{"formula": "(1 0 1)-oriented PtPd3Au2 surface", "sg": "P4/mmm", "case": "slab thickness = 13.6 Å", "xc": "DFT-r2SCAN", "mean distance to the closest neighbouring atom [Å]": 2.751, "film thickness measured between the outermost atomic centers [Å]": 12.75, "minimum atomic pair distance r_min [Å]": 2.659}
{"formula": "nickel germanate", "sg": "Fd-3m", "case": "Sn on the Ni site, x_Sn = 25%", "xc": "DD-r²SCANH", "remark": "doubtful: the moment doesn't fit the electron count, so bands are partly filled on this k-mesh", "calculated largest eigenvalue gap in the neighborhood of the Fermi level [eV]": 1.159, "calculated HOMO-LUMO energy gap ΔEHL [eV]": 0.000, "total magnetic moment per cell [μB]": 5.184, "maximum local spin moment [μB]": 1.622}
{"formula": "HfCoNiGa", "sg": "F-43m", "case": "(110) surface, 4.2 Å film", "xc": "r²SCAN+rVV10", "calculated band gap [eV]": 0.00}
{"formula": "(1 0 0)-oriented BaZn2Sb2 surface", "sg": "P4/nmm", "case": "slab thickness = 10.1 Å", "xc": "r²SCAN+SOC", "remark": "doubtful: it includes the strain energy of another functional's geometry", "surface energy σ [J m-2]": 0.41}
{"formula": "ordered Mg0.5Cd0.5I2", "sg": "R-3m", "case": "In on the Cd site, 1-in-4 replacement", "xc": "HSE06+D3(BJ)", "remark": "doubtful: the k-mesh, or the interpolation on it, may be too coarse", "total magnetic moment per cell [μB]": 0.500, "maximum local spin moment [μB]": 0.185}
{"formula": "La6BiAs3Te2", "sg": "P-1", "xc": "DFT-r2SCAN", "a-axis lattice constant [Å]": 4.476, "unit cell dimension b [Å]": 9.069, "c [Å]": 10.11}
{"formula": "MgNi4P2", "sg": "P42/mnm", "case": "Al on the Mg site, 1-in-4 replacement", "xc": "PBEsol+DMFT", "largest long-lived d-shell local moment in the paramagnetic state [μB]": 0.050, "largest instantaneous d-shell moment m_inst [μB]": 0.987}
{"formula": "Sn2SiGeO8", "sg": "C2", "xc": "DFT-PBEsol", "bulk elastic modulus [GPa]": 8}
{"formula": "Co2Pd3Si10", "sg": "Immm", "xc": "revTPSS", "remark": "doubtful: it includes the strain energy of another functional's geometry", "E_f [eV/atom]": -0.36}
{"formula": "(1 1 0)-oriented CdSn3Se4 surface", "sg": "P4/mmm", "case": "slab thickness = 5.9 Å", "xc": "PET-MAD-S 1.6 (machine-learned potential)", "surface energy σ [J m-2]": 0.16}
{"formula": "(0 0 1)-oriented YScIr surface", "sg": "Pnma", "case": "slab thickness = 12.8 Å", "xc": "MS-B86bl", "WF [eV]": 2.86}
{"formula": "ordered Hf0.5Ti3.5CN", "sg": "Pmm2", "case": "F on the N site (next to 2 Hf and 4 Ti), 1-in-6 replacement", "xc": "DFT-r2SCAN", "mean density of states in a window of roughly ±0.4 eV centred on EF [states/eV per atom]": 0.529}
{"formula": "ScZr7", "sg": "Immm", "case": "neutral vacant Zr site (next to 2 Sc and 9 Zr), 24-atom supercell, Zr-rich conditions", "xc": "DFT-HSE06", "remark": "doubtful: it includes the strain energy of another functional's geometry", "formation enthalpy [eV]": 2.04}
{"formula": "Zr2ZnIn", "case": "(100) film, about 11 Å thick ({110} on the underlying tetragonal axes), with Sn for the outermost In", "xc": "DFT-PBEsol", "mean distance to the closest neighbouring atom [Å]": 2.959, "distance between the outermost atomic planes [Å]": 8.958, "distance from a substituent to the closest unsubstituted atom of the slab [Å]": 2.990}
{"formula": "HfCu2Si2", "sg": "I4/mmm", "xc": "r²SCAN+SOC", "mean density of states in a window of roughly ±0.2 eV centred on EF [states/eV per atom]": 0.212}
{"formula": "(1 1 0)-oriented CuAu-type LiBi surface", "case": "slab thickness = 11.8 Å", "xc": "vdW-DF-C09", "remark": "doubtful", "WF [eV]": 3.80}
{"formula": "ZrMn6AlIn3Sn2", "sg": "P-6m2", "xc": "DFT-r2SCAN", "mean density of states in a window of roughly ±0.4 eV centred on EF [states/eV per atom]": 0.589, "spin polarisation in the vicinity of the Fermi level [%]": -33.07, "maximum local spin moment [μB]": 3.743, "formation energy referenced to the P-6m2 phases of ZrMn6AlSn5 and ZrMn6AlIn5 [meV atom⁻¹]": 26.35}
{"formula": "Sr3Zn3Ga", "sg": "P-1", "case": "Al on the Zn site (next to 2 Zn), 1-in-12 replacement", "xc": "DFT-HSE06", "remark": "doubtful: it includes the strain energy of another functional's geometry", "substitutional energy [eV]": 0.01}
{"formula": "Sc2ZnAl3", "sg": "P63/mmc", "case": "Sn on the Zn site, 1-in-6 replacement", "xc": "SG4", "mean density of states in a window of roughly ±0.4 eV centred on EF [states/eV per atom]": 0.662}
{"formula": "Sr2MgTeO6", "sg": "C2/m", "xc": "DFT-PBEsol", "calculated largest eigenvalue gap in the neighborhood of the Fermi level [eV]": 2.729, "calculated HOMO-LUMO energy gap ΔEHL [eV]": 2.729}
{"formula": "silica", "sg": "P6322", "case": "Mg on the Si site, 1-in-12 replacement", "xc": "vdW-DF-cx", "total magnetic moment per cell [μB]": 2, "maximum local spin moment [μB]": 0.381}
{"formula": "(0 0 1)-oriented Zr2Zn3 surface", "sg": "Cmcm", "case": "slab thickness = 8.4 Å", "xc": "DFT-r2SCAN", "mean density of states in a window of roughly ±0.2 eV centred on EF [states/eV per atom]": 1.120}
{"formula": "Zr3GeO8", "sg": "Fmm2", "case": "P on the O site (3-fold site), 1-in-16 replacement", "xc": "DFT (LDA)", "total magnetic moment per cell [μB]": 1, "maximum local spin moment [μB]": 0.568}
{"formula": "Cs2RbMnO4", "sg": "Imm2", "xc": "DFT-PBEsol", "wavenumber of the lowest-lying optical phonon at the Brillouin zone centre (negative if imaginary) [cm^-1]": 46.73}
{"formula": "ordered Al0.75Ga0.25Sb0.75As0.25", "sg": "R3m", "case": "neutral antisite Al on the As sublattice, 32-atom supercell, referenced to the pure elements", "xc": "SevenNet-0 (machine-learned potential)", "formation enthalpy [eV]": 1.86}
{"formula": "NbCo2Pt", "sg": "P4/mmm", "case": "neutral Co vacancy, 32-atom cell, from the pure elements", "xc": "DFT-r2SCAN", "formation enthalpy [eV]": 1.69}
{"formula": "Rh4LiSn7", "sg": "C2/m", "case": "small pair separation", "xc": "DFT-r2SCAN", "remark": "doubtful", "E(pair) − E(isolated defects) [eV]": 0.213}
{"formula": "Mg3Y3PdAuCu", "sg": "P3", "case": "neutral Au self-interstitial, 27-site supercell", "xc": "rev-vdW-DF2", "mean density of states in a window of roughly ±0.4 eV centred on EF [states/eV per atom]": 0.699}
{"formula": "RuAl8", "sg": "I4/mmm", "case": "(110) surface, 11.9 Å film", "xc": "r²SCAN+SOC", "surface energy σ [J m-2]": 1.19}
{"formula": "M-yttrium tantalate", "sg": "C2/c", "case": "Te on the Ta site, 1-in-4 replacement", "xc": "DFT-PBEsol", "substitutional energy [eV]": 7.53}
{"formula": "Ga3P2As", "sg": "P63mc", "case": "Hg on the Ga site (next to 1 As and 3 P), 1-in-24 replacement", "xc": "DFT-PBEsol", "substitutional energy [eV]": 1.58}
{"formula": "La2ZnPtO6", "sg": "R-3", "xc": "DFT-PBEsol", "ΘD (elastic) [K]": 356.7}